[r²SCAN+rVV10] SrBiSb (Cmmm): formation enthalpy = -0.76 eV/atom
[r²SCANh] Ga2Al2Sb3As (C2): formation enthalpy = -0.34 eV/atom
[r²SCAN+rVV10] Pb7GeTe8 (Fm-3m): formation enthalpy = -0.41 eV/atom
[optB86b-vdW] platinum dioxide (R-3m): formation enthalpy = -0.57 eV/atom; vs lab value: PtO2 (phase not stated): formation enthalpy = -133.3 kJ/mol
[PBEsol] TiGe2 (P6222): formation enthalpy = -0.51 eV/atom
[r2SCAN] Hf2ZrB2C2 (R3m): formation enthalpy = -1.03 eV/atom
[r²SCAN+D4] Bi3As5O12 (P1): formation enthalpy = -1.35 eV/atom
[r2SCAN] La4LuBiV6O24 (F222): formation enthalpy = -3.07 eV/atom
[r²SCAN+D4] AlVTe2O8 (P21/c): formation enthalpy = -2.01 eV/atom
[r²SCAN+rVV10] ordered ZnTe0.75Se0.25 (P-43m): formation enthalpy = -0.59 eV/atom
[r2SCAN] Ba4HfTi3O12 (R3m): formation enthalpy = -3.47 eV/atom
[r²SCAN+rVV10] NF3·HF (Cm): formation enthalpy = -0.89 eV/atom
[r2SCAN] Sn7GeO16 (Immm): formation enthalpy = -1.84 eV/atom
[r2SCAN] Ca2LaTi3N6 (Pmmn): formation enthalpy = -1.66 eV/atom
[r²SCAN+U] Ba6Sr4Mg2Ga2OsTa2W3O30 (P3m1): formation enthalpy = -2.88 eV/atom
[r²SCAN+rVV10] MoTeCl2O2F4 (Cm): formation enthalpy = -1.94 eV/atom
[r²SCAN+rVV10] ordered Sn0.75Ge0.25Se2 (P-3m1): formation enthalpy = -0.36 eV/atom
[r²SCAN+rVV10] Si3B4O12 (Fdd2): formation enthalpy = -2.75 eV/atom
[r2SCAN] Mg14CdZnO16 (P4/mmm): formation enthalpy = -2.75 eV/atom
[r²SCAN+rVV10] BaGa2Si2As2 (R-3m): formation enthalpy = -0.51 eV/atom
[r²SCAN+U] copper(II) chromate (Cmcm): formation enthalpy = -1.36 eV/atom
[HSE06] RhIr3S6 (P-1): formation enthalpy = -0.62 eV/atom
[r2SCAN] OsTc5N3 (R3m): formation enthalpy = -0.15 eV/atom
[PBEsol] CsAlSi7Te12 (P1): formation enthalpy = -0.14 eV/atom